Computed values

DFT (LDA) gives Al6 Ga1 P7 (space group I-4m2) an average volume per atom of 20.1 Å^3/atom.